Calculated properties

With DFT (LDA), we obtain for Cs2Li2HfSe4 in C222 a hole mass (harmonic mean over directions) of 1.032 m_e.
With DFT (PBEsol), we obtain for tetragonal cadmium diarsenide in I4122 (biaxially strained by -1% in the (001) plane) a lowest optical phonon at the zone centre (negative if imaginary) of 49.87 cm⁻¹, a mean lattice thermal conductivity at 300 K of 2.979 W/(m K), a lattice thermal conductivity across the c axis at 300 K of 2.146 W/(m K), a lattice thermal conductivity along the c axis at 300 K of 4.645 W/(m K) and a mean lattice thermal conductivity at 300 K with a single isotope of each element of 2.995 W/(m K).
Calculations on tetragonal ZnAl6SnN8 in P-42m with hybrid DFT (HSE06) yield a calculated band gap of 3.24 eV.
Calculations on RuPt2Al4 in R-3m (+1% uniaxial strain along [0001]) with DFT (r2SCAN) yield a mean transverse strain of -0.263 %.
Calculations on ZnNb2B6 in P6/mmm with DFT (r2SCAN) yield a resistivity at 300 K of 17.9 μΩ cm.
Calculations on cubic RuPdP in F-43m with DFT (PBEsol) yield a bulk modulus of 237 GPa.
With hybrid DFT (HSE06), we obtain for trigonal WTa2V3C3 in P3m1 a volume of 11.9 Å³ per atom.
With PET-OMat-S (machine-learned potential), we obtain for NbNi5 in F-43m (at 2 GPa) (remark: without LO-TO splitting) a highest zone-center phonon frequency of 447 cm⁻¹.
Calculations on rhombohedral C2BiSbO6 in R3m with optPBE-vdW yield a formation energy of -1.33 eV per atom.
With DFT (r2SCAN), we obtain for rhombohedral HfCoNiSi3 in R3m (under 8 GPa pressure) a volume of 13.8 Å³ per atom.
Calculations on CS2 in Pa-3 with rSCAN (remark: doubtful: it includes the strain energy of another functional's geometry) yield a formation energy of 0.21 eV per atom.
Calculations on cubic InTaF6 in Fm-3m with SevenNet-l3i5 (machine-learned potential) yield a formation energy of -2.99 eV per atom.